First-principles data

1. cubic BAs, (110) face, 20.4 Å thick layer: HSE06@PBE conduction band minimum below the vacuum level 4.35 eV
2. TiRuIrAl (P4mm): PET-MAD-S 1.6 (machine-learned potential) elastic tensor component C44 99.86 GPa, Poisson's ratio (Voigt–Reuss–Hill average) 0.259, vL (polycrystal) 5.701 km/s, transverse elastic wave velocity in the polycrystal 3.252 km/s, elastic-constant Debye temperature TD 445.6 K
3. Hf₂ZrCN₂ (I4mm): SevenNet-0 (machine-learned potential) elastic tensor component C44 89.41 GPa
4. MoSiC₂ (P4̄m2), Sb replacing Mo (Sb_Mo), site fraction 1/8: DFT-PBE mean density of states in a window of roughly ±0.4 eV centred on EF 0.604 states/eV per atom
5. YRu₃B₂ (P6/mmm): DFT-r2SCAN lattice constant a 5.479 Å, c-axis length 3.023 Å; vs experimental value: a = 5.481 Å (hexagonal CeCo3B2 type)
6. SiSeS (I2₁2₁2₁): SevenNet-l3i5+D3(BJ) (machine-learned potential) bulk modulus B 28 GPa
7. Ti₃SiO₈ (Immm): rigid-ion Morse (force field) average volume per atom 9.9 A^3/atom
8. Cu₃Al₂, (001) thin film, ~10 Å slab cut parallel to {103} of the tetragonal parent structure, with Co occupying the outermost Al sites: PW91 (remark: doubtful) mean density of states in a window of roughly ±0.2 eV centred on EF 0.744 states/eV per atom
9. ordered Hf₀.₅Ti₀.₅O₂ (P2₁2₁2), (010) face, 5.1 Å thick layer: PET-OMAD-S+D3(BJ) (machine-learned potential) specific surface energy 1.54 J/m2
10. ordered Sn₀.₁₂₅Si₀.₈₇₅C (P3m1), In replacing Si (In_Si) (site 5 of 7), x_In = 14.3%: DFT-PBEsol (remark: doubtful) total magnetic moment per cell 0.129 μB, max. atomic spin moment ms 0.062 μB
11. zinc blende BP, (110) face, 9.6 Å thick layer: DFT-r2SCAN ionization potential 5.78 eV
12. In2TeSe (P63mc): DFT (LDA) Hill shear modulus 13.37 GPa, modulus of elasticity (Hill average) 34.40 GPa, elastic tensor component C11 61.62 GPa, elastic tensor component C12 19.53 GPa, elastic tensor component C13 13.40 GPa, elastic tensor component C33 35.66 GPa